crystal, case, theory, remark, fragmentation energy at 0 K [eV]
gas-phase dissociation SiH2=NH⁻ → SiH2⁻ + NH, parent molecule: silanimine, ωB97M-V//ωB97X-D3(BJ), not checked against measurements, 3.96
reaction CrO2(NH2)2⁺(g) → CrO2(NH2)⁺(g) + NH2(g), -, ωB97M-V//ωB97X-D3(BJ), not checked against measurements; the double hybrid and the other functionals disagree; spin-contaminated, 3.04
gas-phase dissociation In(allyl)Me⁻ → InMe + allyl⁻, -, ωB97M-V//ωB97X-D3(BJ), not checked against measurements; a structure keeps a stray imaginary mode, 1.63
gas-phase fragmentation of TaF4(NCO)⁺ to F⁺ and neutral TaF3(NCO), -, ωB97M-V//ωB97X-D3(BJ), not checked against measurements, 12.47
unimolecular decomposition CF3CHF⁻ → H + CF3CF⁻ in vacuum, "parent molecule: 1,2,2,2-tetrafluoroethyl radical", ωB97M-V//ωB97X-D3(BJ), not checked against measurements, 3.76
reaction Mo(CO)2(N2)⁺(g) → Mo(CO)2⁺(g) + N2(g), -, ωB97M-V//ωB97X-D3(BJ), "not checked against measurements; unsure, as CCSD(T) disagrees; a ground state's spin is unsure", 0.67
the gas-phase dissociation YEtCl2⁻ (rearranged) → YCl2⁻ + C2H5, -, ωB97M-V//ωB97X-D3(BJ), not checked against measurements, 2.21
gas-phase dissociation MoCl3(PMe3)2⁺ → MoCl2(PMe3)2 + Cl⁺, -, ωB97M-V//ωB97X-D3(BJ), not checked against measurements; a ground state's spin is unsure, 10.48
the gas-phase dissociation SnF2Br⁻ → SnFBr + F⁻, -, ωB97M-V//ωB97X-D3(BJ), not checked against measurements, 3.58
the gas-phase dissociation BiF3⁺ → BiF2⁺ + F, -, ωB97M-V//ωB97X-D3(BJ), not checked against measurements, 0.63
gas-phase fragmentation of GeCl2Br2⁺ to Br⁺ and neutral GeCl2Br, -, ωB97M-V//ωB97X-D3(BJ), not checked against measurements, 4.26
gas-phase dissociation PH2(iPr)⁺ → PH(iPr) + H⁺, -, ωB97M-V//ωB97X-D3(BJ), not checked against measurements, 8.22
gas-phase dissociation tBuCl⁻ (in loosely held pieces) → CH3CClCH3⁻ + CH3, parent molecule: tert-butyl chloride, ωB97M-V//ωB97X-D3(BJ), not checked against measurements, 3.45
gas-phase dissociation SiCl3(dmae)⁺ → SiCl2(dmae)⁺ + Cl, dmae: 2-dimethylaminoethoxo, ωB97M-V//ωB97X-D3(BJ), not checked against measurements, 1.54
"C3F6⁺(g) → CF3CFCF⁺(g, rearranged) + F(g)", parent molecule: hexafluoropropene, ωB97M-V//ωB97X-D3(BJ), not checked against measurements, 2.49
gas-phase dissociation InMe(NEtMe)⁺ → InMe + NEtMe⁺ (rearranged), -, ωB97M-V//ωB97X-D3(BJ), not checked against measurements, 0.34
gas-phase dissociation AlMe(OMe)2⁺ → AlMe(OMe)⁺ + OCH3, -, ωB97M-V//ωB97X-D3(BJ), not checked against measurements, 1.72
Br atom loss from the rearranged gas-phase CHFBrI⁺ ion to give CHFI⁺, -, ωB97M-V//ωB97X-D3(BJ), not checked against measurements, 1.09
gas-phase dissociation Hnacnac⁺ → CH3NHCCHC(CH3)NCH3 + CH3⁺, "parent molecule: N,N'-dimethyl-2,4-pentanediimine (enamine)", ωB97M-V//ωB97X-D3(BJ), not checked against measurements, 7.19
gas-phase dissociation Ta(O)H(OiPr)2⁺ (rearranged) → Ta(O)H(OiPr)⁺ + OiPr, -, ωB97M-V//ωB97X-D3(BJ), not checked against measurements, 5.54
gas-phase dissociation InH3(NCMe)⁻ (in loosely held pieces) → InH3⁻ + MeCN, NCMe: acetonitrile, ωB97M-V//ωB97X-D3(BJ), not checked against measurements, 0.46
the gas-phase dissociation SiMe2(nBu)⁺ → SiMe(nBu)⁺ + CH3, -, ωB97M-V//ωB97X-D3(BJ), not checked against measurements, 4.17
gas-phase dissociation MoF5(SH)⁺ (rearranged) → MoF5⁺ + SH, -, ωB97M-V//ωB97X-D3(BJ), not checked against measurements, 1.55
gas-phase dissociation C2F5CH=CH2⁻ (much stretched) → C2F5 + C2H3⁻, "parent molecule: 3,3,4,4,4-pentafluoro-1-butene", ωB97M-V//ωB97X-D3(BJ), not checked against measurements; the ion is at best metastable; a dipole-bound anion wouldn't show in this basis, 3.69
gas-phase dissociation SiEtF⁺ → SiF + C2H5⁺, -, ωB97M-V//ωB97X-D3(BJ), not checked against measurements, 2.55
gas-phase dissociation WOF4(OMe2)⁻ → WOF3(OMe2) + F⁻, -, ωB97M-V//ωB97X-D3(BJ), not checked against measurements, 3.63
gas-phase fragmentation of SiH(OH)⁺ to H⁺ and neutral Si(OH), -, ωB97M-V//ωB97X-D3(BJ), not checked against measurements, 7.92
unimolecular decomposition OsO2Cl⁻ → O + OsOCl⁻ in vacuum, -, ωB97M-V//ωB97X-D3(BJ), not checked against measurements; spin-contaminated, 6.34
S atom loss from the rearranged gas-phase MoSCl4⁺ ion to give MoCl4⁺, -, ωB97M-V//ωB97X-D3(BJ), "not checked against measurements; unsure, as CCSD(T) disagrees", 2.51
the gas-phase dissociation AlMe(CF3)⁻ → Al(CF3) + CH3⁻, -, ωB97M-V//ωB97X-D3(BJ), not checked against measurements, 3.45
gas-phase dissociation Ta(NtBu)F⁻ → TaF + NtBu⁻, -, ωB97M-V//ωB97X-D3(BJ), not checked against measurements, 6.82
gas-phase reaction ZnF(OH)⁻ → Zn(OH) + F⁻, -, ωB97M-V//ωB97X-D3(BJ), not checked against measurements, 2.44